Calculated properties

SrCaSe4 in P4/nbm, on the lattice of SrCaTe4 by GGA-PBEsol → median energy of the optical transitions 4.270 eV
SiH$_{4}$ in No. 217 by r2SCAN+D3(BJ) → median energy of the optical transitions 8.832 eV
Kr in No. 225, under 6 GPa pressure by r2SCAN+D3(BJ) → median energy of the optical transitions 13.36 eV
CaAgSb in No. 62, under biaxial strain of +1.5% in the (001) plane, other dimensions fixed by MVS → median energy of the optical transitions 3.305 eV